First-principles data

ScNiSn (P-62m), (10-10) surface, 12.3 Å film by r2SCAN+rVV10 -> density of states within about 0.2 eV of the Fermi level 0.584 states/eV per atom
ordered Hf0.5Ti0.5Se2 (Imma, No. 74), (110) slab, film 10.3 angstroms in thickness by MACE-MPA-0 (machine-learned potential) -> surface energy 0.28 J/m²
1T-PtSe2 (P-3m1, No. 164), Sc-on-Pt substitution (Sc_{Pt}), 1 in every 9 substituted by MS1 -> density of states within about 0.4 eV of the Fermi level 0.202 states/eV per atom
BaFe2F8 (C2) by HSE06 -> theoretical widest gap near the Fermi level 5.239 eV, theoretical gap between filled and empty levels 5.239 eV, largest spin moment on one atom 4.219 μB
TiNi8 (I4/mmm, No. 139) by EAM (force field) -> volume 11.4 Å³ per atom
Ni2Si (I4/mmm, No. 139) by HSE06 -> theoretical band gap 0.00 eV; vs experiment: Ni2Si (Pnma): band gap 0 eV (metallic, no gap)
TiNi7 (Fm-3m, No. 225), Mn-on-Ti substitution (Mn_{Ti}), 1 in every 4 substituted by r2SCAN+rVV10 (remark: doubtful: it includes the strain energy of another functional's geometry) -> substitution energy 0.63 eV
Sr2Au4AlSn3 (P-4m2), neutral Au vacancy (site 2 of 3), 30-atom cell by PBEsol -> density of states within about 0.4 eV of the Fermi level 0.435 states/eV per atom
CoNiCu3 (R3m, No. 160), (11-20) slab, film 5.0 angstroms in thickness by r2SCAN+rVV10 -> density of states within about 0.2 eV of the Fermi level 0.562 states/eV per atom, spin polarisation near the Fermi level -35.15 %, largest spin moment on one atom 2.108 μB
GaAl5P4As2 (P3m1, No. 156) by HSEsol -> theoretical widest gap near the Fermi level 1.748 eV, theoretical gap between filled and empty levels 1.748 eV
Ba2Au3 (R-3m), neutral O interstitial, 35-atom cell, Au-rich by r2SCAN -> formation energy -3.50 eV
Ge5Si2C (Pm, No. 6), neutral C vacancy (V_{C}), supercell size: 32 atoms, reference: pure elements by LDA (remark: doubtful: it includes the strain energy of another functional's geometry) -> formation energy -0.83 eV
MoCo2Al (Fm-3m) by r2SCAN -> density of states within about 0.2 eV of the Fermi level 0.572 states/eV per atom, mean Fermi velocity 3.000 10⁵ m/s, spin polarisation near the Fermi level 94.04 %, largest spin moment on one atom 1.346 μB
SrLa2ZrO6 (R3, No. 146) by r2SCAN -> bulk modulus 111 GPa
GeSi11 (P31m, No. 157), neutral Si vacancy (V_{Si}) (site 1 of 5), 36-atom host supercell by HSE06 -> theoretical gap between filled and empty levels 0.000 eV
CuAl2-type FeGe2, Mn-on-Fe substitution (Mn_{Fe}), 1 in every 8 substituted by HSE06 (remark: doubtful) -> substitution energy 0.19 eV
B2 RhAl, Zn-on-Rh substitution (Zn_{Rh}), 1 in every 32 substituted by PBEsol -> density of states within about 0.4 eV of the Fermi level 0.345 states/eV per atom
PbGeP2O8 (C2/c, No. 15), In-on-Ge substitution (In_{Ge}), 1 in every 4 substituted by r2SCAN -> lattice constant a 16.68 Å, lattice constant b 5.109 Å, lattice constant c 8.119 Å, mean distance from the doped site to its 6 nearest neighbours 2.110 Å, change in volume per atom 2.753 %
La2C2O (C2/c), (010) surface, 6.4 Å film by PBEsol -> density of states within about 0.2 eV of the Fermi level 0.511 states/eV per atom
LiBaP (P-6m2, No. 187), (11-20) slab, film 8.7 angstroms in thickness by WC -> ionization energy 2.09 eV
RuIr3Co, slab cut parallel to the (001) plane, approximately 10 Å thick, indexed in the ordered unit cell, with Ni on the outermost Ir sites by r2SCAN (remark: doubtful) -> work function 4.78 eV
Sr2FeAuO6 (R-3, No. 148) by HSEsol (remark: not the ground state) -> theoretical band gap 1.30 eV
ZrTi2NbN4 (P4mm, No. 99), Hf-on-Ti substitution (Hf_{Ti}) (site 1 of 2), 1 in every 8 substituted by r2SCAN -> density of states within about 0.4 eV of the Fermi level 0.423 states/eV per atom
HfPd2Ag (P4/mmm, No. 123) by r2SCAN -> lattice constant a 3.411 Å, lattice constant c 5.796 Å